With PBEsol, we obtain for Ag8SbAsP [C2] (remark: doubtful: the cell and its end members may not have kept one structure) an alloy formation enthalpy from the C2/m parent compounds Ag8SbP2 and Ag8SbAs2 of 2.970 meV/atom.